F-covered monoclinic HfO$_2$($\bar{1}$11), 18.3 F atoms/nm², reaction Hf(NH3)* + NH3(g) → Hf(NH3)2* at a top Hf atom (originally bonded to 6 F; already out on the surface, 6.3 Å from its lattice site), restructured surface, 1.31 nm² supercell
functional: ωB97M-V//r2SCAN+rVV10
remark: not checked against measurements; the surface has many rebuilt forms, and lower ones may exist; the surface is metastable, as it has a lower form
reaction energy of the ligand's uptake: -1.53 eV

amorphous In-Zn mixed oxide with a molar In-to-Zn ratio of 1:2, O atom (bonded to 1 In and 3 Zn; 3.47 Å from the defect) (the lower in coupling of 2 such) at an O vacancy with one H 4.2 Å away (charge -1; as H on metal; the missing O was bonded to 2 In and 2 Zn; the metals nearest to the vacant site are In at 1.6 Å, Zn at 2.0 Å, Zn at 2.5 Å, In at 3.1 Å and Zn at 3.3 Å)
functional: HSE06 on r2SCAN geometries
remark: such values missed their lab check; a learned potential made the glass; it may ionize in a larger cell; metals trap two of the electrons, and in HSE06 such forms are almost never as stable as charge +1
quadrupole coupling C_Q of ¹⁷O: -2.97 MHz

corundum (Al$_2$O$_3$), Na$_{Al}$, charge 0, spin 1, about C1 symmetry, nucleus: O with 4 Al at 1.87 to 2.04 Å, 2.17 Å from the atom with the most spin
functional: r2SCAN on HSE06 geometries
quadrupole coupling eQVzz/h of ¹⁷O: -4.99 MHz
net spin on the atom (in its Voronoi cell): 0.288 electrons

Cu_1 on Mo(211)
functional: r2SCAN+rVV10
remark: the slab's magnetism may be an artefact
distance to the nearest Mo atom (at the easiest hop's saddle): 2.49 Å
height above the clean surface's outermost atom (at the easiest hop's saddle): 1.28 Å
Bader charge (at the easiest hop's saddle): -0.28 e
magnitude of its Hirshfeld spin moment (at the easiest hop's saddle): 0.01 μB

CHC(CF$_3$)(O)O/Ir(100)
functional: rev-vdW-DF2
net Bader charge on the adsorbate: -1.09 e
work function change on adsorption (one adsorbate per 1.19 nm²): 0.28 eV
highest harmonic wavenumber of the adsorbate: 3021 cm-1

monoclinic HfO$_2$ (space group P2$_1$/c), P$_{O}$, Wyckoff 4e, first shell of 3 Hf + 1 O, mean neighbour distance 2.19 Å, at the chemical-potential limit most favourable to the defect (P: -0.16 eV, O: -4.35 eV, zero = pure element)
functional: r2SCAN with HSE06 band edges
remark: an unsure finite-size correction; not checked against measurements
formation energy with Fermi level at valence band top (charge +7): -12.87 eV
formation energy with Fermi level at valence band top (charge +6): -10.13 eV

hydroxylated monoclinic ZrO2(-111), with 4.5 bridging OH per nm², surface Zr atom (bonded to 6 O, and to S of the adsorbate; 1.6 Å below the adsorbate-free surface's top heavy atom) beside intact adsorbed H2S, coverage 0.75 per nm²
functional: r2SCAN on r2SCAN+rVV10 geometries
remark: at best metastable, as a reacted form is lower
Bader charge of Zr (ground state): 2.62 e
Bader charge of Zr (with the core hole, counting its charge): 2.66 e

NbP (space group I41md), free-standing 1.09 nm thick (112) film, 10 atomic layers, unlike faces with the top one Nb-terminated, with 3.4 O atoms/nm² adsorbed in an ordered layer on the top face, 300 K, current along [1-10]
functional: RPBE on rescaled r2SCAN geometries
remark: not checked against measurements; for the clean film: functionals differ widely on its moments
ratio to the clean film's ballistic conductance (along the same crystal direction): 0.564